First-principles data

formula	space group	system	method	result
orthorhombic cesium rubidium platinum arsenide CsRbPtAs$_{2}$	Cmcm, No. 63	-	r2SCAN+rVV10	magnetic moment 0.0 μB per atom
tetragonal cobalt platinum oxide CoPt$_{2}$O$_{6}$	P4$_{2}$/mnm, No. 136	-	r2SCAN+U	density 9.53 g/cm³; E$_{compound}$ − E$_{competing}$ phases -1 meV per atom; electronic density of states at the Fermi level N(E$_{F}$) 0.24 per eV per atom
monoclinic lithium magnesium iridium arsenide LiMgIr$_{2}$As	Cc, No. 9	-	r2SCAN	heat of formation -0.4 eV atom⁻¹
CmHf2Ta2C5	C2/m	-	r2SCAN	heat of formation -0.7 eV atom⁻¹
antifluorite Na$_{2}$O	-	ion: Na, by: vacancy, directions: 1	r2SCAN (on a learned potential's structures, which DFT didn't relax again where its forces were small, with any size correction from that potential's own relaxations)	Na vacancy migration barrier along the lowest-energy path 0.21 eV
trigonal AlPO$_{4}$	P-3, No. 147	-	HSE06	computed smallest direct gap 7.58 eV
tetragonal neptunium osmium silicide NpOs$_{2}$Si$_{2}$	I4/mmm, No. 139	-	PBE	heat of formation -0.4 eV atom⁻¹
tetragonal sodium lithium aluminum fluoride NaLi$_{2}$AlF$_{6}$	P4$_{2}$/n, No. 86	-	an optimally tuned hybrid (PBE-based)	computed energy difference ΔE$_{g}$ between the smallest direct and fundamental band gaps using the optimally tuned (OT) hybrid 0.13 eV; tuned amount of Fock exchange in the short range 47.9 %; second central moment of the Wannier function used in the tuning procedure 0.60 Å²
orthorhombic zirconium iridium silicide ZrIrSi	Pnma, No. 62	-	r2SCAN	shear elastic modulus 119.9 GPa; modulus of elasticity in tension 303 GPa
tetragonal sodium lithium molybdenum oxide NaLiMoO$_{4}$	I-4, No. 82	-	r2SCAN	average volume per atom 15 Å3/atom
orthorhombic intermetallic Cs$_{2}$Pt	Pnma, No. 62	-	r2SCAN	heat of formation -0.1 eV atom⁻¹
hexagonal cesium potassium vanadium chloride CsKV$_{2}$Cl$_{6}$	P6$_{3}$/mmc, No. 194	-	r2SCAN+rVV10	density 3.24 g/cm³; E$_{compound}$ − E$_{competing}$ phases 30 meV per atom; E$_{coh}$ 3.96 eV atom⁻¹